{"compound": "4H-SiC", "space_group": "P6_3mc", "system": "Fe_i defect, 4H host, spin-1 center in the 0 charge state, close to C_3v symmetry", "method": "PBEsol on HSE06 geometries", "total net spin on carbon atoms [electrons]": 0.56, "total net spin on iron atoms [electrons]": 1.30, "total net spin on silicon atoms [electrons]": 0.14}